Calculated properties

[HSE06 on r²SCAN geometries] indium gallium oxide (amorphous, 1 In per 5 Ga), O atom (bonded to 3 Ga; 2.54 Å from the defect) at an O vacancy holding one H (charge +1; as H on metal; the missing O was bonded to 3 Ga; nearest metals Ga at 1.8 Å, Ga at 1.8 Å, Ga at 2.2 Å, Ga at 3.5 Å and Ga at 3.9 Å) (remark: such values missed their lab check; a learned potential made the glass): oxygen-17 quadrupolar coupling C_Q = 6.28 MHz